Q: What does RPBE on r²SCAN geometries give for Pt substituting for W in amorphous W2N (site-averaged) (remark: not checked against measurements; a learned potential made the glass; some hops end in hardly any well; sites were chosen for an easy hop of the host's atom)?
A: The barrier to hop into a neighbouring W vacancy is 1.05 eV.

Q: What does DFT (r2SCAN) give for Sn substituting for W in amorphous WN (site-averaged) (remark: not checked against measurements; a learned potential made the glass; sites were chosen for an easy hop of the host's atom)?
A: The barrier to hop into a neighbouring W vacancy is 0.30 eV.

Task: estimate the DFT (r2SCAN) result for Ir substituting for W in amorphous W50Si20N30 (site-averaged) (remark: not checked against measurements; a learned potential made the glass; the glass settled further at some sites; other atoms move most in some hops; sites were chosen for an easy hop of the host's atom).
Answer: barrier to hop into a neighbouring W vacancy 0.87 eV and activation energy of the vacancy hop relative to W's own (barrier difference less binding) -0.94 eV

Q: What does RPBE on r²SCAN geometries give for Bi substituting for W in amorphous WN (site-averaged) (remark: not checked against measurements; a learned potential made the glass; only 1 site gave a value; sites were chosen for an easy hop of the host's atom)?
A: The barrier to hop into a neighbouring W vacancy is 0.89 eV.

Q: What does DFT (r2SCAN) give for Cu substituting for W in amorphous W39Si23N38 (site-averaged) (remark: not checked against measurements; a learned potential made the glass; sites were chosen for an easy hop of the host's atom)?
A: The barrier to hop into a neighbouring W vacancy is 0.91 eV.

Task: estimate the RPBE on r²SCAN geometries result for Cu substituting for W in amorphous W50Si20N30 (site-averaged) (remark: not checked against measurements; a learned potential made the glass; the glass settled further at some sites; sites were chosen for an easy hop of the host's atom).
Answer: barrier to hop into a neighbouring W vacancy 0.34 eV

Task: estimate the RPBE on r²SCAN geometries result for La substituting for W in amorphous WN (site-averaged) (remark: not checked against measurements; a learned potential made the glass; only 1 site gave a value; sites were chosen for an easy hop of the host's atom).
Answer: barrier to hop into a neighbouring W vacancy 0.42 eV and activation energy of the vacancy hop relative to W's own (barrier difference less binding) -0.37 eV

Task: estimate the PBEsol on r²SCAN geometries result for Au substituting for W in amorphous WN (site-averaged) (remark: not checked against measurements; a learned potential made the glass; only 2 sites gave a value; sites were chosen for an easy hop of the host's atom).
Answer: barrier to hop into a neighbouring W vacancy 0.41 eV